DFT results

Within DFT-r2SCAN, rhombohedral LiAsTeO₆ [R3, #146] is found to have a net magnetic moment μ of 0.00 μB per atom.
monoclinic KSc₂V₄Si₈O₂₄ [C2/m, #12] was studied in DFT-r2SCAN, where its net magnetic moment μ equals 0.00 μB per atom.
Within DFT-r2SCAN, rhombohedral ordered Hf₁.₅Ti₀.₅CN [R3̄m, #166] is found to have a net magnetic moment μ of 0.00 μB per atom.
Within DFT-HSE06, Gd2Lu2ScH5O5 [I-4m2] is found to have a net magnetic moment μ of 0.00 μB per atom.